Computed values

ωB97X-D3(BJ) run on gaseous TaCl4(O2CH)⁺, doublet, cation of: tetrachloro(formato)tantalum finished: max. Hirshfeld spin on any one Cl atom = 0.56, Hirshfeld spin population on the formato ligand = 0.00
ωB97X-D3(BJ) run on gaseous ScCl3(CO)⁺, doublet, cation of: carbonyltrichloroscandium finished: max. Hirshfeld spin on any one Cl atom = 0.50, Hirshfeld spin population of the CO ligand = 0.00
ωB97X-D3(BJ) run on gaseous TiCl2Br⁻, triplet, anion of: bromodichlorotitanium finished: max. Hirshfeld spin on any one Cl atom = 0.04, Br Hirshfeld spin population = 0.06